First-principles data

crystal, space group, theory, result, measured
InAuO2, R-3m, r²SCAN, ρ_calc 9.68 g/cm3; decomposition energy (negative if stable) 26 meV/atom; cohesive energy 4.05 eV/atom, -
Lu2BaTe4, R-3m, r2SCAN+rVV10, ρ_calc 6.71 g/cm3; decomposition energy (negative if stable) 137 meV/atom; cohesive energy 4.68 eV/atom, -
CaLaNiN, Cmcm, r²SCAN, ρ_calc 5.29 g/cm3; cohesive energy 4.62 eV/atom; density of states at the Fermi energy 0.378 per eV per atom, -
Gd4VO4Se4, C2/m, r²SCAN, ρ_calc 6.96 g/cm3; decomposition energy (negative if stable) -3 meV/atom; cohesive energy 6.01 eV/atom, -
FeSi-type OsSi, P2_13, r²SCAN, ρ_calc 13.47 g/cm3; cohesive energy 6.77 eV/atom, density 13.71 g/cm³ (FeSi type)
Zr5N6, C2/m, r²SCAN, ρ_calc 6.33 g/cm3; decomposition energy (negative if stable) 28 meV/atom; cohesive energy 7.03 eV/atom; density of states at the Fermi energy 0.25 per eV per atom, -
PdTlSe2, Cmcm, r²SCAN, ρ_calc 7.42 g/cm3; cohesive energy 3.13 eV/atom; density of states at the Fermi energy 0.239 per eV per atom, -
Al7MgAg8O16, R-3m, r²SCAN, ρ_calc 6.23 g/cm3; decomposition energy (negative if stable) 17 meV/atom; cohesive energy 5.07 eV/atom; density of states at the Fermi energy 0.27 per eV per atom, -
Mg7Lu, P-43m, r²SCAN, ρ_calc 3.05 g/cm3; decomposition energy (negative if stable) 29 meV/atom; cohesive energy 2.03 eV/atom; density of states at the Fermi energy 0.60 per eV per atom, -
Sn2Mg6NaK3O12, C2/m, r2SCAN+rVV10, ρ_calc 4.32 g/cm3; decomposition energy (negative if stable) 49 meV/atom; cohesive energy 4.75 eV/atom, -
Ti2HfN3, P-3m1, r²SCAN, ρ_calc 8.55 g/cm3; decomposition energy (negative if stable) 37 meV/atom; cohesive energy 6.93 eV/atom; density of states at the Fermi energy 0.36 per eV per atom, -
Ir3Os7La10Si10, P-4m2, r²SCAN, ρ_calc 9.16 g/cm3; decomposition energy (negative if stable) 13 meV/atom; cohesive energy 6.28 eV/atom; density of states at the Fermi energy 0.56 per eV per atom, -
Al3SbP2, Cc, r2SCAN+rVV10, ρ_calc 3.19 g/cm3; decomposition energy (negative if stable) 41 meV/atom; cohesive energy 4.05 eV/atom, -
AlBeGeN3, Cmc2_1, r²SCAN, ρ_calc 4.32 g/cm3; decomposition energy (negative if stable) 41 meV/atom; cohesive energy 5.29 eV/atom, -
TiSi2B4H16F8, F-43m, r2SCAN+rVV10, ρ_calc 1.60 g/cm3; decomposition energy (negative if stable) 50 meV/atom; cohesive energy 3.87 eV/atom, -
GaNdSrO4, Pna2_1, rev-vdW-DF2, ρ_calc 6.53 g/cm3; decomposition energy (negative if stable) 20 meV/atom, -